Computed values

2H-S2Ta, Sn_{S} center, 2.78% Sn doping
functional: r²SCAN+D3(BJ)
a-axis lattice constant: 3.316 Å
unit-cell edge length c: 12.06 Å
average bond length at the dopant site (3 nearest neighbors): 2.637 Å
volumetric strain based on volume per atom: -0.430 %

Cu8Ti (space group I4/mmm)
functional: DFT (PBEsol)
ΔEf: 0.02 eV/atom